Calculated properties

We ran WC on TiMn₂Ga (P4/mmm) and found that its energy of formation is -0.29 eV/atom.